Crystal	Case	Functional	Remark	Result
bare silicon (100) with p(2×2) dimer buckling	one impact of a neutral 5 eV Cl atom, incident along the normal, on a line that passes 1.79 Å from Si at the top and 0.84 Å from Si 1.4 Å below the top, slab at 0 K	DFT-r2SCAN	not checked against measurements; one trajectory, not a mean	lasting energy change (of the relaxed slab holding the Cl and whatever left it, at rest, over the untouched slab and the free projectile) -3.92 eV
the reaction 2 MoO2Cl2(g) + 8 HCOOH(g) → Mo(s) + MoCl4(g) + 8 CO2(g) + 4 H2(g) + 4 H2O(g)	-	rev-vdW-DF2	this method missed its lab check, putting depositions too far uphill	ΔE_el for the reaction 0.67 eV; Gibbs free energy change at 200 °C for gaseous reactants and products each at 1 bar -4.03 eV; Gibbs free energy change at 300 °C for gaseous reactants and products each at 1 bar -4.84 eV; Gibbs free energy change at 400 °C for gaseous reactants and products each at 1 bar -5.67 eV
Ga-As hydrolysis step in acidic wet etching of GaAs (modeled by the Ga(OH)₂(H₂O)-AsH₂ cluster) with aqueous H₃O⁺	3 extra explicit H2O, [etchant] = 1 M, hydrolysis pathway	B3LYP-D4/C-PCM	this method missed its lab check; the metal has fewer neighbors than in many solids, so may react far more easily than its film; the metal may hold too few waters; ωB97M-V's barriers on metals are below measured ones	free energy rise between the two structures that determine the ωB97M-V barrier (25 °C) 67.7 kJ mol⁻¹
Al₂O₃(0001) (α phase, clean surface)	surface Al atom (bonded to 3 O, and to C of the adsorbate; 0.4 Å above the adsorbate-free surface's top heavy atom; one of 3 alike) beside intact adsorbed AlMe3, surface concentration Γ = 0.73 nm⁻²	PBEsol ΔSCF on r²SCAN+rVV10 geometries	its lab check passed, but had no case like this; its calibration, in a metal, may not carry over; at best metastable, as a reacted form is lower	Al 2p3/2 core ionization energy (relative to the vacuum level of the surface with no adsorbate, calibrated using one experimental peak) 78.77 eV